Tl3U3NpS8 (R-3m) by HSE06 → calculated spin-resolved band gap (one channel) 2.96 eV